Cd4SSeTe2 (space group I-4, no. 82) was studied in DFT-r2SCAN, where its electron effective mass equals 0.10 electron masses.
Within DFT-HSE06, Nb3TaTiMo2 (space group R3m, no. 160) (1/1 SL) is found to have a volume of 17 Å³ per atom.
A sheet of CdBr2 was studied in r²SCAN+D3(BJ), where its formation energy equals -1.2 eV per atom.
Within DFT-r2SCAN, MgCoNiIn (space group F-43m, no. 216) (remark: doubtful) is found to have a volume of 15 Å³ per atom.
Within MACE-MPA-0 (machine-learned potential), Sr4NiCo3 (space group Pmm2) is found to have a bulk modulus of 31 GPa.
Pb5SnSe6 (space group P4/mmm, no. 123) was studied in DFT-r2SCAN, where its formation energy equals -0.6 eV per atom.
simple hexagonal elemental tin was studied in rSCAN, where its density of states within about 0.4 eV of the Fermi level equals 0.457 states/eV per atom.
mercuric cyanamide (space group R-3m, no. 166) was studied in PET-MAD-S 1.6 (machine-learned potential), where its elastic constant C11 equals 95.12 GPa, its elastic constant C12 equals 70.53 GPa, its elastic constant C13 equals 73.88 GPa, its elastic constant C33 equals 198.6 GPa, its elastic constant C44 equals 2.45 GPa and its highest zone-centre vibration of the computed cell equals 1961 cm⁻¹.